First-principles data

Within r²SCAN on HSE06 geometries, the carbon interstitial in low quartz (SiO2) (charge +1, spin 1/2, about C1 symmetry, nucleus: O with 2 Si at 1.58 to 1.64 Å, 3.03 Å from the atom with the most spin) (remark: a lower, rearranged state exists) is found to have an electric quadrupole interaction constant eQV_zz/h of O-17 of -5.15 MHz and a local spin population from Voronoi analysis of 0.024 electrons.

Gold on the hafnium site in monoclinic HfO2 (charge +2, spin 1/2, about C1 symmetry, nucleus: O with 1 Au at 2.01 Å and 2 Hf at 2.16 to 2.22 Å, 2.64 Å from the atom with the most spin) was studied in r²SCAN on HSE06 geometries, where its electric quadrupole interaction constant eQV_zz/h of O-17 equals -10.5 MHz and its local spin population from Voronoi analysis equals 0.042 electrons.